DFT results

Task: estimate the TASK result for InAsSe3 (space group #156).
Answer: calculated E_g^dir − E_g (TASK) 0.28 eV

Q: What does strained cells' levels (r2SCAN, without spin-orbit coupling) give for Sn5SeS4 (space group #36) (temperature: 600, bands: hse06, carriers: holes, doping: 19)?
A: The hole deformation potential Ξ_h is 2.3 eV.

Q: What does r²SCAN give for Tm3O4F (space group C2/m)?
A: The shear modulus of elasticity is 33 GPa and the Young's modulus E is 87 GPa.

Q: What does r²SCAN give for Ti2W3Al (space group #166)?
A: The density ρ is 11.12 g cm⁻³, the formation energy ΔE_cp relative to the most competing phases is 232 meV atom⁻¹, the cohesive energy is 6.12 eV per atom and the density of states at the Fermi level is 1.01 per eV per atom.

Q: What does r²SCAN give for a (100) slab of Rb2PbUO6 (space group #225)?
A: The VBM depth below vacuum is 4.48 eV.

Q: What does r²SCAN give for InSn2SbO8 (space group #12)?
A: The dn_avg/dP is -5.01 10⁻³ per GPa, the highest photoelastic stress coefficient is 6.71 per TPa, the maximum M_2 (longitudinal acoustic mode) is 3.71 10⁻¹⁵ s³/kg and the max. Brillouin FOM (n⁷p²/ρv) is 308.3 10⁻⁹ m² s/kg.

Q: What does r²SCAN give for CdIn (space group R-3m)?
A: The calculated E_g is 0.00 eV.

Task: estimate the r²SCAN result for a (100) slab of dinickel boride (space group #225) (NSP calculation).
Answer: surface energy per unit area 2.55 J m-2